First-principles data

Formula  Case  Functional  Remark  Result
bare NiSi(010), in the setting Pnma, whose b is the shortest axis  surface Ni atom (bonded to 4 Si, and to Cl and Mo of the adsorbate; 0.3 Å above the adsorbate-free surface's top heavy atom) beside intact adsorbed MoOCl4, coverage 0.89 per nm²  PBEsol ΔSCF on r²SCAN+rVV10 geometries  its lab check passed, but had no case like this; the thin slab distorts; the surface is metastable, as it has a lower form; its calibration, in a metal, may not carry over; at best metastable, as a reacted form is lower  Ni 2p3/2 core-level binding energy (CLBE, Fermi-level reference, aligned to one measured peak) 852.94 eV
bare (110) face of NiAl  surface Ni atom (bonded to 6 Al and 3 Ni, and to C of the adsorbate; level with the adsorbate-free surface's top heavy atom; one of 2 alike) beside reacted CF2 (split into CF (on Al and Ni) and F (on Al)), coverage 1.08 per nm²  r²SCAN ΔSCF on r²SCAN+rVV10 geometries  its lab check passed, but had no case like this; other products may be lower  Ni 2p3/2 core-level binding energy (CLBE, Fermi-level reference, aligned to one measured peak) 852.83 eV; Ni 2p3/2 relative binding energy (substrate line set to zero) -0.04 eV; Ni 2p3/2 core-level shift excluding final-state screening, relative to the same line of the substrate 0.04 eV; relaxation contribution to the Ni 2p3/2 chemical shift with respect to the substrate peak -0.08 eV